formula & symmetry & theory & result \\
\hline
BaAuGa & P-6m2 & DFT (r2SCAN) & quadrupole coupling size (Au) 513 MHz; highest NQR line (Au) 256 MHz; field gradient Vzz (Ga) 6.69 ×10²¹ V/m²; field gradient's asymmetry (Ga) 0.00; quadrupole coupling size (Ga) 27.7 MHz; highest NQR line (Ga) 13.8 MHz \\
BiMgBaSb & I4/mmm, No. 139 & r²SCAN+rVV10 & formation energy -0.91 eV/atom \\
ZnSr & Cmcm, No. 63 & DFT (r2SCAN) & nearest neighbours (Zn–Zn) 2.55 Å; nearest neighbours (Sr–Zn) 3.30 Å \\
Mn2RhPt & I4/mmm & r²SCAN + spin-orbit coupling & orbital moments (spins along c, Mn) 0.017 μB; orbital moments (spins along a, Mn) 0.020 μB \\